Computed values

a-Si3N4 surface bearing 4.3 NH2 groups and 4.3 NH groups per nm², reaction [C5H7O2]* + Ru(EtCp)(NC4H4) → EtCp* + [C5H7O2]Ru(NC4H4) (Ru(EtCp)(NC4H4) = (ethylcyclopentadienyl)(pyrrolyl)ruthenium) at a full inhibitor layer of acetylacetone (enol) (bound by Hacac + NH2* → C5H7O2* + NH3; 3.4 per nm²), 1.16 nm² cell, gas at 10 Pa | transition-state theory on ωB97M-V//r2SCAN+rVV10 (remark: not checked against measurements; from a constrained structure, not a true saddle; its edge-sharing tetrahedra may be unusually reactive; one patch of a glass that a learned potential made; the final products' energy is unknown; the slab has a lower form; with estimated vibrations) | log10 of the net rate per site in s⁻¹ at 150 °C, for this reaction in the absence of competing ones -85.5 | log10 of the net rate per site in s⁻¹ at 250 °C, for this reaction in the absence of competing ones -69.5 | log10 of the net rate per site in s⁻¹ at 350 °C, for this reaction in the absence of competing ones -58.6
a-SiO2 slab with 4.1 surface OH per nm², reaction O-H* + HfCl4 → O-HfCl3* + HCl at a full inhibitor layer of butyltrihydroxysilane (bound by Si(nBu)(OH)3 + H* → SiC4H11O2* + H2O; 2.8 per nm²), less one molecule per cell,, 1.45 nm² cell, gas at 10 Pa | transition-state theory on r2SCAN+rVV10 (remark: not checked against measurements; one patch of a glass that a learned potential made; the slab has a lower form; the top may be a constrained point on the way into the layer; with estimated vibrations) | log10 of the net rate per site in s⁻¹ at 150 °C, for this reaction in the absence of competing ones 4.2 | log10 of the net rate per site in s⁻¹ at 250 °C, for this reaction in the absence of competing ones 4.1 | log10 of the net rate per site in s⁻¹ at 350 °C, for this reaction in the absence of competing ones 4.1
Ru (0001), bare, reaction C4H10O3P* + H2O → BuPO3H2 + OH* at a full inhibitor layer of butylphosphonic acid (bound by BuPO3H2 → PC4H10O3* + ½ H2; 5.7 per nm²), 1.57 nm² cell, gas at 10 Pa | transition-state theory on optB88-vdW//r2SCAN+rVV10 (remark: r2SCAN+rVV10 missed its lab check on layers' densities and losses; a higher saddle may lie on the way; a lower path may exist; includes a rearrangement of the surface; other bonds change too) | log10 of the net rate per site in s⁻¹ at 150 °C, for this reaction in the absence of competing ones -14.1 | log10 of the net rate per site in s⁻¹ at 250 °C, for this reaction in the absence of competing ones -11.4 | log10 of the net rate per site in s⁻¹ at 350 °C, for this reaction in the absence of competing ones -9.5 | log10 of the net rate per site in s⁻¹ at 450 °C, for this reaction in the absence of competing ones -8.2